compound; symmetry; case; observed; theory; remark; result
La3Ir8Ag; R3m; +1.5% biaxial strain in the (0001) plane, other dimensions held; -; PBEsol; -; computed band gap 0.00 eV
cubic Sr2TiGeO6; Fm-3m, #225; -; -; revPBE; -; formation energy -2.52 eV/atom
Na4AuVO5; Cmcm; -; -; r2SCAN; -; largest spin moment on one atom 0.970 μB
Cs3CuCoO4; Cmcm; -; -; r2SCAN; -; largest spin moment on one atom 1.720 μB
orthorhombic Fe2PtNi; Cmmm, #65; -2% uniaxial deformation along [001]; -; LDA; -; "density of states within about 0.2 eV of the Fermi level 0.711 states/eV per atom; mean Fermi velocity 3.833 10⁵ m/s; spin polarisation near the Fermi level -34.77 %; largest spin moment on one atom 2.645 μB"
Al3PAs2; Imm2; -; -; PBEsol; -; static dielectric constant 11.2
rhombohedral SnZnO2; R-3m, #166; 12 GPa; -; PBEsol; -; volume 11.6 Å³/atom
tetragonal LaZnPO; P4/nmm, #129; -; band gap 1.5 eV (approximate); GW (G₀W₀@PBEsol); -; computed smallest direct gap 1.454 eV
zinc-blende CdS; F-43m, #216; 2 GPa; CdS (sphalerite, F-43m) at ambient pressure: band gap 2.42 eV (298 K); PBE0; -; computed band gap 2.69 eV
Ge2SiC; Pmm2; +2% uniaxial strain along [010]; -; WC; -; "density of states within about 0.2 eV of the Fermi level 0.218 states/eV per atom; mean Fermi velocity 9.271 10⁵ m/s; energy relative to the unstrained cell 2.649 meV/atom; uniaxial stress, positive in tension 2.782 GPa"
monoclinic Mg2HfSiO6; Cc, #9; -; -; AM05; -; mean electron effective mass 0.44 m_e
orthorhombic ordered Mg0.5Zn0.5SnO2; Pmmm, #47; -; -; PBEsol; -; density of states within about 0.2 eV of the Fermi level 0.268 states/eV per atom
orthorhombic Hf2ZrO6; Immm, #71; -; -; HSE06; -; computed band gap 5.19 eV
NbSe2; -; 2D sheet, biaxial strain ε∥ = -1.5%; -; MACE-MPA-0 (machine-learned potential); -; "energy relative to the unstrained cell 4.508 meV/atom; mean in-plane stress, positive in tension -1.390 N/m"
β′-AgZn; Pm-3m, #221; under biaxial strain of -0.75% in the (001) plane; unstrained AgZn (phase not stated): band gap 0 eV (metallic, no gap); PBE; -; computed band gap 0.00 eV
MnReO3F2; Cmcm; -; -; PBE+U; -; largest spin moment on one atom 4.630 μB
tetragonal Mn; I4/mmm, #139; -; Mn (α (A12), I-43m): ordered moment 0.5 μB (for Mn, 24g2 site); PBE; -; "density of states within about 0.4 eV of the Fermi level 1.241 states/eV per atom; largest spin moment on one atom 1.891 μB"
trigonal ZrSiC2; P3m1, #156; -; -; r2SCAN; -; "density 4.453 g/cm³; mean distance to the nearest neighbour 1.982 Å; lattice constant a 3.335 Å; lattice constant c 22.19 Å; mean distance from the Zr site to its 4 nearest neighbours 2.144 Å"
trigonal Zr2Ta; P3m1, #156; -; -; PET-MAD-S 1.6 (machine-learned potential); -; volume 21.1 Å³/atom
trigonal YLu2F9; P-3m1, #164; -; -; SevenNet-l3i5 (machine-learned potential); -; lowest optical phonon at the zone centre (negative if imaginary) 35.21 cm⁻¹
monoclinic ordered PbS0.5Se0.25Te0.25; C2/m, #12; -; -; LDA; -; formation energy -0.61 eV/atom
trigonal Si6C5Ge; P3m1, #156; 3 GPa; -; rev-vdW-DF2; -; change in volume -2.194 %
tetragonal Ru4CoPtNi2; P4/mmm, #123; -; -; MACE-MPA-0 (machine-learned potential); without LO-TO splitting; highest zone-center phonon frequency 231 cm-1
hexagonal Ta2InC; P6_3/mmc, #194; -; -; SCAN; -; density of states within about 0.2 eV of the Fermi level 0.407 states/eV per atom
LaIrSi3; I4mm; -1.5% biaxial strain in the (110) plane; -; PBEsol; -; "density of states within about 0.2 eV of the Fermi level 0.325 states/eV per atom; energy relative to the unstrained cell 6.238 meV/atom; mean in-plane stress, positive in tension -3.756 GPa"
monoclinic ordered Rb0.5Na0.5BiF4; P2/m, #10; -; -; PBEsol; -; formation energy -2.54 eV/atom
orthorhombic LuVHg; Fmm2, #42; -; -; PBEsol; -; volume 20.3 Å³/atom
orthorhombic perovskite BaPbO3; -; +1% uniaxial deformation along [100]; -; r2SCAN; -; mean electron effective mass 0.56 m_e
orthorhombic ordered Cd0.5Zn0.5SnO2; Pmm2, #25; -; -; PBEsol; -; computed smallest direct gap 1.236 eV
Ge2Sb2S5; -; 2D sheet, fixed Ge2Al2S5 cell; -; PBE; -; "mean distance to the nearest neighbour 2.634 Å; height between the outermost atoms 13.58 Å; mean distance from the Sb site to its 6 nearest neighbours 2.746 Å"
tetragonal IrRh2Sn; I4/mmm, #139; +1.2% uniaxial deformation along [001]; -; PBE; -; volume 15.8 Å³/atom
orthorhombic RuCo2Cu; Imm2, #44; -3% uniaxial deformation along [010]; -; PBEsol; -; volume 11.3 Å³/atom